Calculated properties

We ran r²SCAN on ZrNbMoN2 (P4/nmm) and found that its net magnetic moment is 0.00 μB per atom.
We ran r²SCAN+U on Mo2O3 (P6322) and found that its net magnetic moment is 0.00 μB per atom.
We ran r²SCAN on rock-salt VN (Fm-3m) and found that its net magnetic moment is 0.00 μB per atom.
When HfF4 (P2_1/c) is calculated with r²SCAN+rVV10, the net magnetic moment is 0.00 μB per atom.
We ran HSE06 on ReSiO4 (C2/m) and found that its net magnetic moment is 0.00 μB per atom.
When HgAs2 (P4_12_12) is calculated with HSE06, the net magnetic moment is 0.00 μB per atom.
When Co7NiSi16 (Fm-3m) is calculated with r²SCAN, the net magnetic moment is 0.00 μB per atom.
We ran r²SCAN+U on Y2NiSiO6 (Pnma) and found that its net magnetic moment is 0.00 μB per atom.
When Be3Sb2P4 (P222_1) is calculated with r²SCAN+rVV10, the net magnetic moment is 0.00 μB per atom.
We ran r²SCAN on MgIn2Ga (Cmcm) and found that its net magnetic moment is 0.00 μB per atom.
We ran r²SCAN on TiPtGa (P6_3/mmc) and found that its net magnetic moment is 0.00 μB per atom.
We ran r²SCAN+rVV10 on Na2HgZnAs2 (P2_1/m) and found that its net magnetic moment is 0.00 μB per atom.